When the aqueous cleavage of the Si-H bond of Si(SiH3)3-H (a cluster model of silicon) by water (6 further explicit waters, in pure water, direct path with no adduct) is calculated with PBE0-D3(BJ)/SMD//B3LYP-D4 (remark: this method missed its lab check), the Gibbs energy of the reactant complex relative to the separated reactants (25 °C) is 18.4 kJ/mol, the Gibbs energy of the transition state relative to the separated reactants (Si-O forms, Si-H breaks and 4 H transfers, 25 °C) is 134.0 kJ/mol and the Gibbs energy of the product complex relative to the separated reactants (25 °C) is -11.8 kJ/mol.
We ran ωB97M-V/C-PCM//B3LYP-D4 on HO₂⁻ oxidation of the Si-Si bond in SiH₃-SiH₃, a cluster model of silicon, in water (2 further explicit waters, etchant at 1 mol/L, multistep oxidation) (remark: this method missed its lab check) and found that its Gibbs energy of the reactant complex relative to the separated reactants (25 °C) is 24.6 kJ/mol, its Gibbs energy of the first transition state relative to the separated reactants (Si-O forms, 25 °C) is 23.4 kJ/mol, its Gibbs energy of the intermediate relative to the separated reactants (with the bond whole, 25 °C) is 19.0 kJ/mol, its Gibbs energy of the second transition state relative to the separated reactants (Si-O forms, Si-Si breaks and O-O breaks, 25 °C) is 46.9 kJ/mol and its Gibbs energy of the product complex relative to the separated reactants (25 °C) is -507.8 kJ/mol.
We ran r²SCAN-D4/SMD//B3LYP-D4 on aqueous-phase scission of the indium–nitrogen bond in InCl₂(H₂O)-NHIn(OH)₂(H₂O) (a molecular model for InN) by HCl (3 further explicit waters, etchant at 1 mol/L, its parts already together, a path on which the metal first binds the new group) (remark: this method missed its lab check; includes the metal's uptake of water; the metal may hold too few waters; forms with a further bridge, which can be much lower, were left out) and found that its Gibbs energy of the reactant complex relative to the separated reactants (25 °C) is -74.5 kJ/mol, its Gibbs energy of the first transition state relative to the separated reactants (In-Cl forms, 25 °C) is -56.8 kJ/mol, its Gibbs energy of the intermediate relative to the separated reactants (with the bond whole and a new group other than water on the metal, 25 °C) is -76.9 kJ/mol, its Gibbs energy of the second transition state relative to the separated reactants (In-N breaks and 2 H transfers, 25 °C) is -16.8 kJ/mol and its Gibbs energy of the product complex relative to the separated reactants (25 °C) is -97.0 kJ/mol.
We ran ωB97M-V/C-PCM//B3LYP-D4 on Ge–Si bond oxidation by peracetic acid in water (Ge(SiH₃)(OH)F–SiH₃ cluster model of SiGe) (3 further explicit waters, etchant at 1 mol/L, multistep oxidation) (remark: this method missed its lab check) and found that its Gibbs energy of the reactant complex relative to the separated reactants (25 °C) is 26.6 kJ/mol, its Gibbs energy of the first transition state relative to the separated reactants (Si-O forms and 3 H transfers, 25 °C) is 78.7 kJ/mol, its Gibbs energy of the intermediate relative to the separated reactants (with the bond whole, 25 °C) is 43.2 kJ/mol, its Gibbs energy of the second transition state relative to the separated reactants (Ge-O forms, Ge-Si breaks, O-O breaks and 2 H transfers, 25 °C) is 75.0 kJ/mol and its Gibbs energy of the product complex relative to the separated reactants (25 °C) is -446.4 kJ/mol.
When the aqueous Ti(OH)F₂-OTi(OH)₃ + HF₂⁻ reaction (Ti–O cleavage, TiO₂ cluster model) (3 further explicit waters, etchant at 1 mol/L, a path on which the metal first binds the new group) is calculated with PBE0-D3(BJ)/SMD//B3LYP-D4 (remark: this method missed its lab check; includes the metal's uptake of water; the metal may hold too few waters; forms with a further bridge, which can be much lower, were left out), the Gibbs energy of the reactant complex relative to the separated reactants (25 °C) is -17.9 kJ/mol, the Gibbs energy of the first transition state relative to the separated reactants (Ti-F forms and H transfer, 25 °C) is 8.9 kJ/mol, the Gibbs energy of the first intermediate relative to the separated reactants (with the bond whole and a new group other than water on the metal, 25 °C) is -37.0 kJ/mol, the Gibbs energy of the second transition state relative to the separated reactants (Ti-F forms, 25 °C) is -10.3 kJ/mol, the Gibbs energy of the second intermediate relative to the separated reactants (with the bond whole and a new group other than water on the metal, 25 °C) is -62.2 kJ/mol and the Gibbs energy of the third transition state relative to the separated reactants (2 H transfers, 25 °C) is -4.0 kJ/mol.
When the aqueous cleavage of the Si-As bond of SiF3-AsH2 (a cluster model of arsenic-doped silicon) by HF (3 further explicit waters, etchant at 1 mol/L, associative path) is calculated with r²SCAN-D4/SMD//B3LYP-D4 (remark: this method missed its lab check), the Gibbs energy of the reactant complex relative to the separated reactants (25 °C) is 35.8 kJ/mol, the Gibbs energy of the first intermediate relative to the separated reactants (adduct, 25 °C) is 5.2 kJ/mol, the Gibbs energy of the second transition state relative to the separated reactants (Si-O forms, 25 °C) is 40.5 kJ/mol, the Gibbs energy of the second intermediate relative to the separated reactants (adduct, 25 °C) is 34.6 kJ/mol and the Gibbs energy of the third transition state relative to the separated reactants (Si-As breaks and H transfer, 25 °C) is 32.4 kJ/mol.
We ran LC-ωPBE-D3(BJ)/SMD//B3LYP-D4 on Hf-N scission by H₃PO₄ at an oxidized Hf nitride surface (aqueous, cluster model HfF₃-NH₂) (3 further explicit waters, etchant at 1 mol/L, a path on which the metal first binds the new group) (remark: this method missed its lab check; includes the metal's uptake of water; the metal may hold too few waters) and found that its Gibbs energy of the reactant complex relative to the separated reactants (25 °C) is -158.9 kJ/mol, its Gibbs energy of the first transition state relative to the separated reactants (Hf-O forms, 25 °C) is -131.7 kJ/mol, its Gibbs energy of the intermediate relative to the separated reactants (with the bond whole and a new group other than water on the metal, 25 °C) is -195.6 kJ/mol, its Gibbs energy of the second transition state relative to the separated reactants (Hf-N breaks, 25 °C) is -139.9 kJ/mol and its Gibbs energy of the product complex relative to the separated reactants (25 °C) is -213.8 kJ/mol.
We ran LC-ωPBE-D3(BJ)/SMD//B3LYP-D4 on the aqueous cleavage of the Si-Ge bond of Si(GeH3)(OH)2-GeH3 (a cluster model of SiGe) by F⁻ (2 further explicit waters, etchant at 1 mol/L, associative path) (remark: this method missed its lab check) and found that its Gibbs energy of the reactant complex relative to the separated reactants (25 °C) is 3.9 kJ/mol, its Gibbs energy of the first transition state relative to the separated reactants (Si-F forms, 25 °C) is 30.9 kJ/mol, its Gibbs energy of the first intermediate relative to the separated reactants (adduct, 25 °C) is 20.8 kJ/mol, its Gibbs energy of the second transition state relative to the separated reactants (Si-Ge breaks, 25 °C) is 34.5 kJ/mol, its Gibbs energy of the second intermediate relative to the separated reactants (with the bond broken and a new group on the center, 25 °C) is 17.9 kJ/mol and its Gibbs energy of the third transition state relative to the separated reactants (H transfer, 25 °C) is 20.6 kJ/mol.
We ran PBE0-D3(BJ)/SMD//B3LYP-D4 on aqueous-phase B–O bond breaking in the B(OH)F-OSi(OH)₃ borosilicate-glass cluster model by HF and HCl (3 further explicit waters, etchant at 1 mol/L, its parts already together, associative path) (remark: this method missed its lab check) and found that its Gibbs energy of the reactant complex relative to the separated reactants (25 °C) is 9.8 kJ/mol, its Gibbs energy of the first transition state relative to the separated reactants (B-F forms and H transfer, 25 °C) is 31.6 kJ/mol, its Gibbs energy of the first intermediate relative to the separated reactants (adduct, 25 °C) is -2.8 kJ/mol, its Gibbs energy of the second intermediate relative to the separated reactants (adduct, 25 °C) is -5.4 kJ/mol and its Gibbs energy of the product complex relative to the separated reactants (25 °C) is -4.3 kJ/mol.
We ran LC-ωPBE-D3(BJ)/SMD//B3LYP-D4 on rupture of the silicon–oxygen bond of the low-k organosilicate model compound Si(OSiH₃)₂(CH₃)-OSiH₃ by the combined action of H₃PO₄ and H₃O⁺ in an aqueous medium (3 further explicit waters, etchant at 1 mol/L, its parts already together, direct path with no adduct) (remark: this method missed its lab check) and found that its Gibbs energy of the reactant complex relative to the separated reactants (25 °C) is 29.0 kJ/mol, its Gibbs energy of the transition state relative to the separated reactants (Si-O forms, Si-O breaks and 2 H transfers, 25 °C) is 73.4 kJ/mol and its Gibbs energy of the product complex relative to the separated reactants (25 °C) is 31.6 kJ/mol.
When silicon–silicon bond cleavage of Si(OH)₃–SiH₂CH₃ by HF₂⁻ in water, modelling carbon-doped silicon (3 further explicit waters, etchant at 1 mol/L, associative path) is calculated with LC-ωPBE-D3(BJ)/SMD//B3LYP-D4 (remark: this method missed its lab check), the Gibbs energy of the reactant complex relative to the separated reactants (25 °C) is 15.7 kJ/mol, the Gibbs energy of the first transition state relative to the separated reactants (Si-F forms and H transfer, 25 °C) is 61.2 kJ/mol, the Gibbs energy of the intermediate relative to the separated reactants (adduct, 25 °C) is 33.8 kJ/mol, the Gibbs energy of the second transition state relative to the separated reactants (Si-Si breaks and H transfer, 25 °C) is 109.6 kJ/mol and the Gibbs energy of the product complex relative to the separated reactants (25 °C) is -93.4 kJ/mol.
We ran PBE0-D3(BJ)/SMD//B3LYP-D4 on the attack of HF(aq) that breaks the Si–N bond of Si(NH₂)₃-NH₂ (a cluster representing silicon nitride) (4 further explicit waters, etchant at 1 mol/L, associative path) (remark: this method missed its lab check) and found that its Gibbs energy of the reactant complex relative to the separated reactants (25 °C) is -11.5 kJ/mol, its Gibbs energy of the first transition state relative to the separated reactants (Si-F forms, 25 °C) is 14.4 kJ/mol, its Gibbs energy of the intermediate relative to the separated reactants (adduct, 25 °C) is -49.5 kJ/mol, its Gibbs energy of the second transition state relative to the separated reactants (Si-N breaks, 25 °C) is -25.6 kJ/mol and its Gibbs energy of the product complex relative to the separated reactants (25 °C) is -95.0 kJ/mol.